Computed values

| Compound | Symmetry | System | Functional | Remark | Result |
|---|---|---|---|---|---|
| tetragonal TiSrO3 | I4/mcm | molybdenum incorporated on the titanium sublattice, charge -1, spin 3/2, about C4h symmetry, nucleus: Mo with 6 O at 2.02 Å, part of the defect and with the most spin | DFT-HSE06 | not checked against measurements; some of the distortion may be the host's own | ⁹⁵Mo quadrupolar coupling constant C_Q -0.07 MHz |
| wurtzite ZnO | P63mc | Mo on Zn's site, charge +3, spin 1/2, about Cs symmetry, nucleus: Mo with 5 O at 1.79 to 2.16 Å, part of the defect and with the most spin | DFT-HSE06 | not checked against measurements | ⁹⁵Mo quadrupolar coupling constant C_Q -5.69 MHz; quadrupole asymmetry parameter 0.40 |